First-principles data

| formula | symmetry | system | functional | remark | result |
|---|---|---|---|---|---|
| the reaction MoH2Cp2* → MoHCp2* + H* on Mo(110) precovered with 4.6 H per nm² | - | 1.75 nm² cell | r2SCAN+rVV10//rev-vdW-DF2 | the same calculation in rev-vdW-DF2 missed its lab check on clean surfaces' barriers | transition-state energy relative to the adsorbed reactant 0.34 eV; energy of the activated complex relative to the reactant in the gas phase -4.58 eV |
| the reaction CH3C(CH)NC(CH3)N* → CH3C(CH)N* + CH3CN* on Al/Ni-terminated NiAl(110) | - | - | r2SCAN+rVV10//rev-vdW-DF2 | not checked against measurements | ΔE_rxn (species adsorbed separately) 0.19 eV |
| amorphous indium gallium zinc oxide with an atomic ratio of In:Ga:Zn = 3:1:2 | - | Ga atom (bonded to 4 O; 2.92 Å from the defect) at interstitial H (charge -1; as H on metal; nearest metals In at 1.7 Å, Ga at 2.9 Å, In at 3.0 Å, In at 3.4 Å and In at 3.4 Å) | HSE06 on r2SCAN geometries | such values missed their lab check; a learned potential made the glass; usually not the lowest form at this charge; the sign means little, as η is near 1 | ⁷¹Ga quadrupole coupling C_Q (eQV_zz/h) -10.1 MHz |
| breaking of the Si-N bond by NH2O⁻(aq) in SiN_x modeled as the cluster Si(NHSiH3)2F-NHSiH3 | - | 3 further explicit waters, etchant at 1 mol/L, associative path | B3LYP-D4/C-PCM | this method missed its lab check; ωB97M-V's Si-N barriers are far below those from measured etch rates | ΔG at 25 °C from the lower to the upper of the two points defining the ωB97M-V barrier 54.3 kJ/mol |
| melt-quenched amorphous InGaZnO4 (quench rate 3 K/ps) | - | O atom (bonded to 1 Ga and 3 Zn at 1.89 to 2.03 Å), defect-free, quenched sample 4 | LAK on r2SCAN geometries | such values missed their lab check; a learned potential made the glass | electric quadrupole coupling constant C_Q of the O-17 nucleus 1.77 MHz |
| La on Hf's site in a stack of monoclinic HfO2(010) between Mo(110) electrodes with 5.6 more O per nm² | - | 8.0 Å from the electrode's outer plane at interface 1, in the monoclinic HfO2, at a site bonded to 7 O, 9.4×10¹³ per cm² | hybrid DFT (HSE06) | one site in one model | stable charge state for EF at the electrode Fermi level -1 e; Bader electron transfer from the defect to the electrode -0.40; nearest-neighbor distance of the La atom, to O 2.23 Å; Bader effective charge of the La atom (negative = electrons gained) 2.18 e |
| O3 on α-cristobalite SiO2(101) with 4.9 single silanols per nm² | - | coverage 0.61 per nm², intact | ωB97M-V//r2SCAN+rVV10 | the same calculation in r2SCAN+rVV10 missed its lab check | adsorption energy, negative when adsorption is favourable -0.30 eV |
| ligand redistribution NbCl5(g) + Al(CH3)3(g) → Nb(CH3)Cl4(g) + Al(CH3)2Cl(g) | - | - | r2SCAN-D4//ωB97X-D3(BJ) | not checked against measurements | H(TS) − ΣH(isolated starting reactants) at 298 K for step 2 of 2 on the singlet path -54.1 kJ/mol |
| orthorhombic Rh2Si | Pnma, #62 | r2SCAN structure, axes b < a < c | LAK + Boltzmann transport with a constant mean free path | the same calculation in r2SCAN missed its lab check | ordinary RH at 295 K (H ∥ a, low-field limit, negative if electron-like) 0.211 ×10⁻¹⁰ m³/C; ordinary low-field Hall coefficient RH for B ∥ b at 295 K (negative for electrons) -2.18 ×10⁻¹⁰ m³/C; low-field ordinary Hall coeff. (295 K, B ∥ c, n-type negative) -3.31 ×10⁻¹⁰ m³/C; directionally averaged low-field Hall coefficient R0 at T = 295 K -1.76 ×10⁻¹⁰ m³/C |
| gas-phase dissociative ionization e⁻ + OPh → Ph + O⁺ + 2 e⁻ | - | parent molecule: phenoxyl radical | CCSD(T)//ωB97X-D3(BJ) | not checked against measurements | thermodynamic energy threshold E_thr at 0 K 18.84 eV |
| tetragonal Al2Cu | I4/mcm, #140 | titanium on the copper site (Ti(Cu)) | LAK + defect scattering theory | not checked against measurements | isotropic average of the dilute-limit defect resistivity per at.% 14.5 μΩ cm per at.% |
| a-InZnO (In:Zn = 2:1) | - | O atom (bonded to 3 In and 1 Zn; 2.82 Å from the defect) at an O vacancy (charge +2; the missing O was bonded to 3 In; nearest metals In at 2.2 Å, In at 2.4 Å, In at 2.6 Å, In at 3.2 Å and Zn at 3.3 Å) | HSE06 on r2SCAN geometries | such values missed their lab check; a learned potential made the glass; the sign means little, as η is near 1 | electric quadrupole coupling constant C_Q of the O-17 nucleus -2.75 MHz |
| sinoite (Si2N2O) | - | phosphorus-hydrogen pair (P(Si)–H(i)), charge +1, spin 1/2, about C1 symmetry | DD-PBE0 on HSE06 geometries | this charge is never the stable one | combined contribution of all hydrogen atoms to the net spin magnetisation 0.86 electrons; combined contribution of all nitrogen atoms to the net spin magnetisation 0.09 electrons; combined contribution of all oxygen atoms to the net spin magnetisation 0.05 electrons; combined contribution of all phosphorus atoms to the net spin magnetisation 0.00 electrons; combined contribution of all silicon atoms to the net spin magnetisation 0.00 electrons |
| B-doped 4H-SiC (P6₃mc, 3.0×10²¹ cm⁻³, 6.25% of Si sites substituted) | - | periodic array of neutral dopants, site beside 4 C (hexagonal), at the undoped r2SCAN lattice, site symmetry 3m, no spin-orbit coupling | LAK on r2SCAN geometries | not checked against measurements; another form is close in energy, and other methods may prefer it | scattering potential of the dopant for valence band holes (product of cell volume and r.m.s. matrix element, wave vector change 1.18 Å⁻¹, 0.60 eV from the band edge) 37 eV Å³ |
| the gas-phase dissociation SbCl3(OH2) → SbCl3 + H2O | - | - | PBE0-D3(BJ)//ωB97X-D3(BJ) | not checked against measurements | D_0 0.30 eV |
| wurtzite GaN | P63mc, #186 | nitrogen-on-gallium antisite (N(Ga)), charge +1, spin 1/2, about C3v symmetry, nucleus: N with 3 Ga at 1.87 Å, 2.5 Å from the atom with the most spin | hybrid DFT (HSE06) | - | nitrogen-14 hyperfine interaction tensor eigenvalue closest to zero 20.9 MHz; intermediate-magnitude principal value of the ¹⁴N hyperfine tensor 20.9 MHz; largest-magnitude principal value of the ¹⁴N hyperfine tensor 51.5 MHz; core spin-polarisation contribution to the ¹⁴N Fermi contact term -10.0 MHz |
| surface reaction COOH_ads → CO2_ads + H_ads on IrAl(110), Al/Ir termination | - | - | harmonic transition-state theory on r2SCAN+rVV10//rev-vdW-DF2 | the same calculation in rev-vdW-DF2 missed its lab check on barriers | log₁₀ of the forward rate constant kf (s⁻¹) at 200 °C 4.2; log₁₀ of the forward rate constant kf (s⁻¹) at 300 °C 5.7; log₁₀ of the forward rate constant kf (s⁻¹) at 400 °C 6.8; 300 °C reverse rate constant per site at unit coverages, log10(k/s⁻¹) 4.4 |
| amorphous Al2O3 film surface with an areal OH density of 7.2/nm² | - | inhibitor layer of aniline (bound by aniline + OH* → C6H6N* + H2O), 1.11 nm² cell | ωB97M-V//r2SCAN+rVV10 | r2SCAN+rVV10 missed its lab check on layers' densities and losses; one patch of a glass that a learned potential made; the full layer is unfavourable at 200 °C and 100 Pa; the slab has a lower form | ΔE per molecule added, θ = 3.6 → 4.5 nm⁻² 0.34 eV; ΔE per molecule added, θ = 4.5 → 5.4 nm⁻² 1.57 eV |
| pristine W(110) | - | reaction HfCp(OMe)3 → C8H13HfO3* + H* (by C-H scission; HfCp(OMe)3 = (cyclopentadienyl)trimethoxohafnium) at a full inhibitor layer of acetic acid (bound by AcOH → C2H3O2* + ½ H2; 7.4 per nm²), less one molecule per cell,, 1.48 nm² cell | r2SCAN+rVV10 | - | transition-state C–H distance (reacting atoms) 1.82 Å; transition-state H–W distance (reacting atoms) 1.82 Å; transition-state C–W distance (reacting atoms) 2.61 Å |
| monoclinic HfO2 | - | barium on the hafnium site (Ba(Hf)), net spin 1 μB at charge +1 and 0 μB at charge 0 | DFT (r2SCAN) | the host also self-traps holes; such energies were too low in their lab check | vertical optical ionization energy, hole to the valence band, initial charge state +1 1.29 eV |
| 4H-SiC(0001) with 1 ML of OH (one atop each surface Si) | - | butanethiol adsorbed, 0.98 nm² cell, gas at 10 Pa | transition-state theory on HSE06-D3(BJ)//r2SCAN+rVV10 | not checked against measurements; on the hexagonally stacked one of this polytype's two terraces | log10(equilibrium coverage) of the molecularly adsorbed species at 250 °C, as a fraction of sites and with reactions neglected -8.6 |
| orthorhombic Ni2Si | Pnma, #62 | fluorine interstitial defect (F(i)), most stable site, F next to 1 Si and 3 Ni | DFT (r2SCAN) | - | net Bader charge of fluorine -0.92 e; Bader atomic volume of fluorine 8.2 Å³ |
| electron-attachment-induced dissociation of gaseous CBr into C⁻ and a neutral bromine atom | - | - | r2SCAN-D4//ωB97X-D3(BJ) | not checked against measurements | thermodynamic energy threshold E_thr at 0 K 2.11 eV |
| wurtzite GaN doped with Sc (16.7% of all cation sites), with the dopants restricted to alternating c-planes | - | stress-free, Ga40Sc8N48 cell, single domain | hybrid DFT (HSE06) | not checked against measurements | elastic stiffness coefficient c11 (Voigt notation) 324 GPa; elastic stiffness coefficient c12 (Voigt notation) 134 GPa; elastic stiffness coefficient c13 (Voigt notation) 111 GPa; elastic stiffness coefficient c33 (Voigt notation) 322 GPa; elastic stiffness coefficient c44 (Voigt notation) 85 GPa |